Calculated properties

Q: What does DFT-PBE give for Sr4Hf2ZrSnO12 (P2/m, No. 10) (remark: doubtful: it includes the strain energy of another functional's geometry)?
A: The ΔH_mix relative to Sr2HfZrO6 (Pmna) and Sr2HfSnO6 (Pmna) is -5.896 meV per atom.